DFT results

compound, system, theory, remark, result
bare (0001)-oriented slab of hexagonal La2O3, "F atom (in F4S; bonded to S; F-S 1.63 Å) of reacted SF6 (split into F4S (on La) and 2 × F (on La)), areal coverage of 0.83 per square nanometer", r2SCAN ΔSCF on r2SCAN+rVV10 geometries, "its lab check passed, but had no case like this; other products may be lower; a little less sure, as it converged slowly", "EB(F 1s) (adsorbate-free surface E_vac = 0, calibrated to one experimental line) 691.71 eV"
"Si(111), with one H on each top Si atom", "F atom (in C2H2F3O2; bonded to C; one of 3 alike) of reacted CF3COOH (turned into C2H2F3O2 (with H from the slab, on Si)), coverage 0.87 per nm²", PBEsol ΔSCF on r2SCAN+rVV10 geometries, other products may be lower, "EB(F 1s) (adsorbate-free surface E_vac = 0, calibrated to one experimental line) 692.77 eV"
AlN(10-10) (clean surface), "F atom (bonded to C; one of 4 alike) of intact adsorbed hexafluoroacetylacetone (enol), areal coverage of 1.08 per square nanometer", PBEsol ΔSCF on r2SCAN+rVV10 geometries, "its lab check passed, but had no case like this; at best metastable, as a reacted form is lower", "EB(F 1s) (adsorbate-free surface E_vac = 0, calibrated to one experimental line) 693.98 eV"
"(100) surface of Si0.5Ge0.5 with each dimer capped by OH at silicon and H at germanium, the groups alternating sides along the row", "F atom (in F6Mo; bonded to Mo, and to Si of the surface) of reacted MoF6 (split into F5Mo (on Ge) and F (on Si)), areal coverage of 0.82 per square nanometer", PBEsol ΔSCF on r2SCAN+rVV10 geometries, "its lab check passed, but had no case like this; one random arrangement of the alloy; other products may be lower", "EB(F 1s) (adsorbate-free surface E_vac = 0, calibrated to one experimental line) 690.40 eV"
hydroxyl-covered monoclinic HfO2(-111) with OH densities of 2.3 nm⁻² (terminal) and 2.3 nm⁻² (bridging), "F atom (bonded to Hf of the surface) of reacted SF4 (split into F3S (on O) and F (on Hf)), areal coverage of 0.76 per square nanometer", HSE06 ΔSCF on r2SCAN+rVV10 geometries, "its lab check passed, but had no case like this; other products may be lower", "EB(F 1s) (adsorbate-free surface E_vac = 0, calibrated to one experimental line) 688.74 eV"
clean β-Si3N4(0001) surface, "F atom (bonded to C; F-C 1.33 Å; one of 6 alike) of intact adsorbed octafluorocyclobutane, areal coverage of 0.67 per square nanometer", HSE06 ΔSCF on r2SCAN+rVV10 geometries, "its lab check passed, but had no case like this; the surface is metastable, as it has a lower form; at best metastable, as a reacted form is lower; less sure, as electrons probably drifted into a level that the hole pulls down", "EB(F 1s) (adsorbate-free surface E_vac = 0, calibrated to one experimental line) 694.67 eV"
clean wurtzite ZnO(10-10), "F atom (bonded to 2 Zn of the surface) of the adsorbed product of the step WF6 → WF5* + F*, areal coverage of 0.75 per square nanometer", PBEsol ΔSCF on r2SCAN+rVV10 geometries, "its lab check passed, but had no case like this; the product may have lower forms", "EB(F 1s) (adsorbate-free surface E_vac = 0, calibrated to one experimental line) 688.96 eV"
TiN(111) with a complete NH monolayer at the would-be N positions, "F atom (in F5W; bonded to W; accepting 2 H bonds from N; one of 4 alike) of the adsorbed product of the step N-H* + WF6 → N-WF5* + HF, areal coverage of 1.08 per square nanometer", r2SCAN ΔSCF on r2SCAN+rVV10 geometries, "its lab check passed, but had no case like this; an idealized termination; the product may have lower forms", "binding energy of the F 1s photoemission line (zero at the Fermi level, calibrated using one measured line) 684.93 eV"